Computed values

When the band of the C-H stretch of CH3 bonded to N (the higher in wavenumber of 2 such; 2 modes per cell) at the reacting site before the step NMe2* + H* → HNMe2 (earlier: HNMe2 dissociates at a bond to H) on bare Rh(111) (1.0 nm² cell) is calculated with PBEsol, the avg. bond length (stretching bonds) is 1.109 Å.

We ran RPBE//r2SCAN+rVV10 on the reaction O-H* + Mn(EtCp)2 → O-Mn(EtCp)* + EtCpH (first ligand exchange) on m-HfO2(-111) surface with mixed hydroxylation, 2.3 bridging and 2.3 terminal OH per nm² (1.31 nm² cell) (remark: not checked against measurements; a bond of the adsorbed molecule has already changed; the gas's spin state is unsure) and found that its precursor-state adsorption energy before reaction (negative = bound) is 0.89 eV.

We ran r2SCAN on Zn on Al's site near the interface of amorphous Al2O3 on amorphous InGaZnO4 (0.0 Å into the amorphous InGaZnO4 from interface 1, at a site bonded to 5 O, Fermi level at the VBM of amorphous InGaZnO4, against hcp Zn and fcc Al) (remark: one site in one model; not checked against measurements) and found that its ΔE_f, charge state +1 is 5.28 eV, its ΔE_f, charge state 0 is 5.80 eV and its ΔE_f, charge state -1 is 6.42 eV.

When substitutional aluminum on the silicon site in zircon (ZrSiO4) (charge 0, spin 1/2, about Cs symmetry, nucleus: Zr with 8 O at 2.07 to 2.30 Å, 2.22 Å from the atom with the most spin) is calculated with r2SCAN on HSE06 geometries (remark: a lower, rearranged state exists; the isotropic part lacks core polarization; in a test radical the isotropic part was over 25% off the all-electron value), the ⁹¹Zr dipolar hyperfine term T (A∥ = a_iso + 2T) is 0.53 MHz.

We ran rev-vdW-DF2 on the band of the rock of CH3 bonded to Al (the 2nd highest in wavenumber of 4 such; one mode per cell) at the reacting site before the step AlMe2* → AlMe* + Me* (earlier: AlMe3 monomer dissociates at its bond to Me) on adsorbate-free amorphous InGaZnO4 (1.2 nm² cell) (remark: not checked against measurements; one small patch, and a learned potential made the glass) and found that its infrared band strength per cell for out-of-plane polarisation is 18 km/mol.

When an unsupported 2.29-nm-thick nanosheet with (110) faces, made of OsSi (osmium monosilicide) in Pm-3m (11 atomic layers) is calculated with r2SCAN, the DOS at E_F is 0.244 states/(eV atom).

We ran PBEsol on the Σ9 (114) twin boundary in B20 CoSi (remark: not checked against measurements) and found that its grain boundary formation energy is 1.492 J/m^2.

We ran RPBE on r2SCAN geometries on In_{i} diffusion in MoSi2 (molybdenum disilicide) in I4/mmm (remark: not checked against measurements; may not be converged with the cell's size; a lower, disordered structure isn't counted) and found that its transition-state solution energy of In, highest saddle, vs. elemental bulk In is 9.08 eV.

When the band of the rock of CH3 bonded to three Mo (the lower in wavenumber of 2 such; one mode per cell) at the reacting site after the step OMe* → O* + CH3* (earlier: OMe is adsorbed alone) on bare Mo(110) (1.1 nm² cell) is calculated with r2SCAN+rVV10 (remark: not checked against measurements; the product may have lower forms), the infrared band strength per cell for out-of-plane polarisation is 0.1 km/mol.

We ran r2SCAN on an O atom (bonded to 1 Ga and 3 Zn at 1.89 to 2.11 Å) in a-GaZnO (Ga:Zn = 1:2) (defect-free, quenched sample 6) (remark: such values missed their lab check; a learned potential made the glass) and found that its ¹⁷O QCC (C_Q) is -2.33 MHz and its electric field gradient asymmetry parameter is 0.38.

We ran HSE06 on O on Sb's site in Al4Sb3As in P-43m (an ordered alloy) (remark: this method missed its lab check) and found that its most positive thermodynamically stable charge state is 1 e and its lowest stable charge state is -1 e.

We ran HSE06 at r2SCAN's lattice on the oxygen self-interstitial next to the oxygen self-interstitial in c-indium sesquioxide (charge -2, C1 symmetry, local vibrational mode: the highest of 5, mainly a stretch of O-O) (remark: its lab check passed, but had no case like this) and found that its ω_harm (80-site cell, 1 k-point) is 993 cm⁻¹.